DFT results

| Compound | Symmetry | Case | Method | Mean atomic volume [Å³ per atom] |
|---|---|---|---|---|
| trigonal GaIn3TeSe3 | P3m1, No. 156 | - | PET-OMat-S+D3(BJ) (machine-learned potential) | 29.6 |
| orthorhombic AlB3N4 | Imm2, No. 44 | pressurized to 0.5 GPa | GFN1-xTB (tight binding) | 11.1 |